| Compound | Space group | Theory | net magnetization [μ_B/atom] |
|---|---|---|---|
| tetragonal FeCu3 | #123 | DFT-PBE | 0.66 |